aqueous cleavage of the Si-Si bond of SiH3-SiH3 (a cluster model of silicon) by water (helped by H3PO4), 3 further explicit waters, etchant at 1 mol/L, direct path with no adduct
functional: B3LYP-D4/C-PCM
remark: this method missed its lab check
increase in Gibbs energy at 25 °C across the pair of points setting the barrier in ωB97M-V: 158.3 kJ/mol

the aqueous cleavage of the Si-O bond of Si(OH)F2-OSiH3 (a cluster model of SiO2) by H2O2 (keeping its O-O bond), 3 further explicit waters, etchant at 1 mol/L, associative path
functional: B3LYP-D4/C-PCM
remark: this method missed its lab check
increase in Gibbs energy at 25 °C across the pair of points setting the barrier in ωB97M-V: 68.4 kJ/mol

neutral Si–N bond hydrolysis in Si(NH2)3–NHCH3 (SiCN cluster model) in water, 3 further explicit waters, in pure water, associative path
functional: B3LYP-D4/C-PCM
remark: this method missed its lab check; ωB97M-V's Si-N barriers are far below those from measured etch rates
increase in Gibbs energy at 25 °C across the pair of points setting the barrier in ωB97M-V: 60.8 kJ/mol

aqueous oxidation of the Si-Ge bond of SiH2(GeH3)-GeH3 (a cluster model of SiGe) by peracetic acid with HF, 3 further explicit waters, etchant at 1 mol/L, its parts already together, one-step oxidation
functional: B3LYP-D4/C-PCM
remark: this method missed its lab check; ωB97M-V's barriers for Ge and SiGe are far above those from measured etch rates
increase in Gibbs energy at 25 °C across the pair of points setting the barrier in ωB97M-V: 107.6 kJ/mol

aqueous cleavage of the Si-O bond of Si(OH)F2-OSiH3 (a cluster model of SiO2) by water (helped by acetic acid), 3 further explicit waters, etchant at 1 mol/L, associative path
functional: B3LYP-D4/C-PCM
remark: this method missed its lab check
increase in Gibbs energy at 25 °C across the pair of points setting the barrier in ωB97M-V: 37.5 kJ/mol

aqueous cleavage of the Si-H bond of Si(NH2)3-H (a cluster model of hydrogen-rich nitride or polysilazane) by water, 3 further explicit waters, in pure water, associative path
functional: B3LYP-D4/C-PCM
remark: this method missed its lab check; probably overstates the barrier, as another protonated group would leave first
increase in Gibbs energy at 25 °C across the pair of points setting the barrier in ωB97M-V: 98.4 kJ/mol

SiGe cluster model Ge(SiH3)3-H undergoing Ge-H oxidation by aqueous HO2⁻, 3 further explicit waters, etchant at 1 mol/L, one-step oxidation
functional: B3LYP-D4/C-PCM
remark: this method missed its lab check; ωB97M-V's barriers for Ge and SiGe are far above those from measured etch rates
increase in Gibbs energy at 25 °C across the pair of points setting the barrier in ωB97M-V: 96.8 kJ/mol

hydrolysis of the Si–C bond of Si(OSiH3)(OH)2-CH3 (a low-k organosilicate cluster model) in aqueous solution, 3 further explicit waters, in pure water, associative path
functional: B3LYP-D4/C-PCM
remark: this method missed its lab check; a lower path may exist
increase in Gibbs energy at 25 °C across the pair of points setting the barrier in ωB97M-V: 219.8 kJ/mol

H2PO4⁻-mediated Si–N bond breaking in the Si(NHSiH3)3-NH2 cluster model of silicon nitride in water, 3 further explicit waters, etchant at 1 mol/L, associative path
functional: B3LYP-D4/C-PCM
remark: this method missed its lab check; ωB97M-V's Si-N barriers are far below those from measured etch rates
increase in Gibbs energy at 25 °C across the pair of points setting the barrier in ωB97M-V: 42.1 kJ/mol

aqueous GeH(SiH3)2-SiH3 + HF reaction (Ge–Si cleavage, SiGe cluster model), 3 further explicit waters, etchant at 1 mol/L, direct path with no adduct
functional: B3LYP-D4/C-PCM
remark: this method missed its lab check; ωB97M-V's barriers for Ge and SiGe are far above those from measured etch rates
increase in Gibbs energy at 25 °C across the pair of points setting the barrier in ωB97M-V: 191.9 kJ/mol

the aqueous cleavage of the Si-N bond of Si(NHSiH3)2(OH)-NHSiH3 (a cluster model of silicon nitride) by H3PO4, 3 further explicit waters, etchant at 1 mol/L, associative path
functional: B3LYP-D4/C-PCM
remark: this method missed its lab check; the vibrations don't confirm a saddle; ωB97M-V's Si-N barriers are far below those from measured etch rates
increase in Gibbs energy at 25 °C across the pair of points setting the barrier in ωB97M-V: 43.9 kJ/mol

hydrolysis of the Ti–N bond by liquid water in the Ti(OH)3-NHTi(OH)3 cluster model of an oxidized titanium nitride surface, 3 further explicit waters, in pure water, hydrolysis
functional: B3LYP-D4/C-PCM
remark: this method missed its lab check; the metal has fewer neighbors than in many solids, so may react far more easily than its film; the metal may hold too few waters; ωB97M-V's barriers on metals are below measured ones; forms with a further bridge, which can be much lower, were left out
increase in Gibbs energy at 25 °C across the pair of points setting the barrier in ωB97M-V: 24.0 kJ/mol

Si–Si bond oxidation in Si(OH)2F-SiH3 (Si cluster model) by aqueous HO2⁻, 3 further explicit waters, etchant at 1 mol/L, multistep oxidation
functional: B3LYP-D4/C-PCM
remark: this method missed its lab check
increase in Gibbs energy at 25 °C across the pair of points setting the barrier in ωB97M-V: 24.0 kJ/mol

acidic hydrolysis of Ge(OH)2F-OSiH3 (model cluster for the oxide of SiGe) at its Ge–O bond using H3O⁺ in aqueous medium, 3 further explicit waters, etchant at 1 mol/L, associative path
functional: B3LYP-D4/C-PCM
remark: this method missed its lab check; probably too high, as the hydronium must stay beside the bond
increase in Gibbs energy at 25 °C across the pair of points setting the barrier in ωB97M-V: 49.2 kJ/mol

the aqueous cleavage of the Si-O bond of Si(OH)3-OHf(OH)3 (a cluster model of a silicate of Hf) by HF with H3O⁺, 3 further explicit waters, etchant at 1 mol/L, its parts already together, associative path
functional: B3LYP-D4/C-PCM
remark: this method missed its lab check; the metal has fewer neighbors than in many solids, so may react far more easily than its film; the metal may hold too few waters; forms with a further bridge, which can be much lower, were left out
increase in Gibbs energy at 25 °C across the pair of points setting the barrier in ωB97M-V: 76.9 kJ/mol

aqueous cleavage of the Sn-O bond of Sn(OH)3-OGa(OH)2(H2O) (a cluster model of an oxide of In, Ga, Zn or Sn, such as IGZO or ITO) by H2O2 (keeping its O-O bond), 3 further explicit waters, etchant at 1 mol/L, a path on which the metal first binds the new group
functional: B3LYP-D4/C-PCM
remark: this method missed its lab check; the metal has fewer neighbors than in many solids, so may react far more easily than its film; the metal may hold too few waters; ωB97M-V's barriers on metals are below measured ones; forms with a further bridge, which can be much lower, were left out
increase in Gibbs energy at 25 °C across the pair of points setting the barrier in ωB97M-V: 41.5 kJ/mol